Calculated properties

tetragonal KLaTi2O6 (P4/mmm) by RPBE -> calculated widest band gap in the vicinity of the Fermi level 1.950 eV, calculated HOMO-LUMO gap 1.950 eV
orthorhombic ordered Ga0.75Al0.25P (Amm2), substitutional Pb impurity at the Ga site (site 2 of 2), substituted fraction x = 1/12 by MACE-MPA-0 (machine-learned potential) -> ΔE_sub 2.07 eV